Ag2PS3 [P212121] by DFT-HSE06 -> calculated least direct gap 2.58 eV, calculated band gap with spin-orbit coupling 2.53 eV
Mg2NbNi9 [P4/mmm] by DFT-r2SCAN -> log moment slope with log volume 0.75, hydrostatic bulk modulus 171 GPa
Ag3Mg2F7 [I4/mmm] by DFT-r2SCAN -> bulk modulus 85 GPa
Na$_2$S [P6$_3$/mmc, no. 194] by DFT-r2SCAN -> gap slope with pressure 98.3 meV/GPa, calculated gap slope with log volume -2.79 eV, calculated least direct gap slope with log volume -2.79 eV, hydrostatic bulk modulus 28.3 GPa; vs measured: Na2S (antifluorite, Fm-3m): bulk modulus = 49.4 GPa
La$_2$CoAuC [P4/mmm, no. 123] by DFT-r2SCAN -> bulk modulus 93 GPa
C$_{12}$H$_{16}$Cl$_5$N$_2$Sb [P$\bar{1}$, no. 2], 121Sb Mössbauer effect by r2SCAN+rVV10 -> isomer shift against InSb (Sb) -9.44 mm/s, quadrupole coupling (Sb) 2.13 mm/s, field gradient Vzz (Sb) -4.85 ×10²¹ V/m², field gradient's asymmetry (Sb) 0.12
BaMg2Al [Cmcm] by DFT-r2SCAN -> elastic constant (C11) 63.4 GPa, elastic constant (C12) 19.5 GPa, elastic constant (C13) 22.9 GPa, elastic constant (C22) 44.6 GPa, elastic constant (C23) 6.9 GPa, elastic constant (C33) 52.1 GPa
MgNiCo$_2$O$_6$ [P$\bar{1}$, no. 2] by r2SCAN+U -> elastic constant (C44) 70.7 GPa, elastic constant (C55) 88.2 GPa, elastic constant (C66) 64.8 GPa, elastic constant (C14) 18.0 GPa, elastic constant (C15) 5.3 GPa, elastic constant (C16) -3.7 GPa
MgCu$_4$P$_2$ [P4$_2$/mnm, no. 136] by DFT-r2SCAN -> elastic constant (C11) 192 GPa, elastic constant (C12) 70.9 GPa, elastic constant (C13) 89.2 GPa, elastic constant (C33) 167 GPa, elastic constant (C44) 50.5 GPa, elastic constant (C66) 35.7 GPa
Y8Si3PTe3 [R-3m] by r2SCAN+rVV10 -> mean interband ε2 from 800 to 2500 nm 10
Ba5P [P4/mmm] by DFT-r2SCAN -> formation energy -0.5 eV per atom
C$_{10}$H$_8$CoN$_6$O$_4$S$_2$ [P$\bar{1}$, no. 2] by r2SCAN+rVV10 shifted to the HSE06 gap -> refractive index at 589 nm (at 29° from a) 1.97, refractive index at 589 nm (at 59° from b) 2.01, refractive index at 589 nm (at 38° from c) 2.67
Ni6AuZnN2 [Fm-3m] by DFT-r2SCAN -> interband ε2 (3 eV) 11, interband ε2 (5 eV) 12
TlAg(SO$_4$)$_2$ [C2/m, no. 12] by DFT-r2SCAN -> electrons per atom (filled shells, S 3p) 1.2, band centre from the valence band top (filled shells, S 3p) -7.16 eV, electrons per atom (filled shells, O 2p) 4.8, band centre from the valence band top (filled shells, O 2p) -4.04 eV
Sc$_3$MnPd$_{12}$ [P4/mmm, no. 123] by DFT-r2SCAN -> formation energy -0.7 eV per atom
Fe$_2$(OH)$_3$Cl [P2$_1$/c, no. 14] by r2SCAN+U -> formation energy -1.3 eV per atom
CrTeBr [P3m1, no. 156] by r2SCAN+rVV10 -> hole mass (in the ab plane) 0.51 m_e, hole mass (along c) 8.2 m_e
Ba$_3$MgIr$_2$O$_9$ [P$\bar{3}$m1, no. 164] by DFT-HSE06 -> sizes of the largest moments within atomic spheres (Ir) 0.85 μB, sizes of the largest moments within atomic spheres (O) 0.23 μB
Mg2In3Ga4 [C2/c] by DFT-r2SCAN -> states at the Fermi level per eV per atom of its element (In 5s) 0.11, states at the Fermi level per eV per atom of its element (In 5p) 0.30, states at the Fermi level per eV per atom of its element (Ga 4s) 0.11, states at the Fermi level per eV per atom of its element (Ga 4p) 0.32
MoPd2Au2 [P-3m1] by DFT-r2SCAN (remark: metallic, and in good metals electrons carry most of the heat) -> bulk over shear modulus 6.34, longitudinal sound speed 3.82 km/s, transverse sound speed 1.38 km/s, mean sound speed 1.57 km/s, Debye temperature 185 K, minimum lattice thermal conductivity 0.57 W/(m K)
TlGeS$_2$ [Pnma, no. 62] by r2SCAN+rVV10 -> bulk over shear modulus 1.99, longitudinal sound speed 2.67 km/s, transverse sound speed 1.46 km/s, mean sound speed 1.63 km/s, Debye temperature 165 K, minimum lattice thermal conductivity 0.36 W/(m K)
FeOF [P2$_1$/c, no. 14] by r2SCAN+U shifted to the HSE06 gap -> refractive index at 589 nm (at 11° from a) 1.98, refractive index at 589 nm (along b) 2.05, refractive index at 589 nm (at 13° from c) 2.15
HfNiIr [P6$_3$/mmc, no. 194] by DFT-r2SCAN -> absorption of a small sphere in water (400 to 700 nm) 12 μm²/μm³, absorption of a small sphere in water (700 to 1350 nm) 5.9 μm²/μm³
C$_8$H$_{22}$I$_6$N$_2$Sn$_2$ [C2/c, no. 15] by r2SCAN+rVV10 shifted to the HSE06 gap -> refractive index at long wavelengths 2.11, electronic permittivity 4.47, refractive index at 589 nm 2.26, birefringence at long wavelengths 0.109, birefringence at 589 nm 0.193, Abbe number 8.6